Simulation summary

* Ge-for-Ta substitution in amorphous Ta4N, mean value over the sites sampled: PBEsol on r2SCAN geometries (remark: not checked against measurements; a learned potential made the glass; other atoms move most in some hops; some hops don't start from their lowest state; sites were chosen for an easy hop of the host's atom) barrier to hop into a neighbouring Ta vacancy 0.59 eV